Calculated properties

With HSE06 hybrid DFT, we obtain for Sn4S7Se (P3m1) a theoretical bandgap of 1.26 eV. With DFT (PBE), we obtain for LaYSc2O6 (P-3m1) (+2% biaxial strain in the (10-10) plane) a unit-cell parameter c of 12.65 Å, a theoretical density of 4.638 g/cm^3, a nearest-neighbor distance averaged over all atoms of 2.141 Å, a minimum first-shell coordination distance d_min of La of 2.404 Å, a distance from La to its farthest first-shell neighbor of 2.425 Å and a lattice strain Δd/d_0 of the (10-10) planes of -1.934 %. With DFT (PBEsol), we obtain for Li4Ag2ZnGe (R3m) (+0.75% uniaxial strain along [0001]) an average DOS within approximately ±0.2 eV of the Fermi level of 0.260 states/eV per atom, a strain energy E_s of 0.210 meV atom⁻¹ and a uniaxial stress σ (positive in tension) of 0.760 GPa. With DFT (PBE), we obtain for In2CeAs2 (P-3m1) an enthalpy of formation of -0.38 eV atom⁻¹. With DFT-LDA, we obtain for YScInN3 (P3m1) a theoretical bandgap of 1.11 eV. With PET-OMat-S (machine-learned potential), we obtain for Mg10ZnPb (P-62m) an elastic tensor component C44 of 10.61 GPa. With optB88-vdW, we obtain for GeSiO4 (Cmmm) (+3% uniaxial strain along [010]) a volume of 9.1 Å³/atom. With PET-OMat-S (machine-learned potential), we obtain for PtPdSi2 (P21/m) (remark: without LO-TO splitting) an ω_max(Γ) of 387 cm⁻¹. With DFT (PBE), we obtain for MgSiN2 (R3m) (+1.5% biaxial strain in the (0001) plane) a lattice strain Δd/d_0 of the (0001) planes of -0.493 %. Calculations on Ru2FePb (Fm-3m) with WC (remark: doubtful) yield an average DOS within approximately ±0.2 eV of the Fermi level of 0.559 states/eV per atom and a spin polarization around the Fermi energy of 54.17 %. With PBE+D3(BJ), we obtain for SnNbSe2Te2 (P3m1) a volume of 25.5 Å³/atom. Calculations on Ga3AlO6 (R3) with GFN1-xTB (tight binding) yield a G_H of 24.24 GPa, a Hill-averaged Young's modulus of 68.70 GPa, an elastic tensor component C11 of 231.1 GPa, an elastic tensor component C12 of 126.8 GPa, an elastic tensor component C13 of 78.67 GPa and an elastic tensor component C33 of 219.8 GPa. With rVV10, we obtain for CdGeSe2 (P-6m2) a volume of 31.5 Å³/atom. Calculations on Ni3GeO4 (Cm) with rev-vdW-DF2 yield a theoretical bandgap of 0.00 eV. With DFT (PBEsol), we obtain for hcp potassium metal (remark: doubtful: the k-mesh, or the interpolation on it, may be too coarse) an average DOS within approximately ±0.2 eV of the Fermi level of 0.745 states/eV per atom and an avg. Fermi velocity v_F of 7.901 10⁵ m/s. With DFT-LDA, we obtain for BiSbSTe2 (R3m) (-1% biaxial strain in the (0001) plane) a direction-averaged hole mass m_h (harmonic mean) of 0.063 m_e, a strain energy E_s of 1.504 meV atom⁻¹ and a mean biaxial stress (tension positive) of -0.852 GPa.